Calculated properties

tetragonal SiAs (I4mm, No. 107), on the lattice of GeAs
functional: HSE06
lowest ω$_{opt}$(Γ) (< 0 if imaginary): 169.7 1/cm

tetragonal MgCd$_{3}$Te$_{4}$ (P$\bar{4}$m2, No. 115), on the lattice of MgZn3Te4
functional: PBEsol
lowest ω$_{opt}$(Γ) (< 0 if imaginary): -29.57 1/cm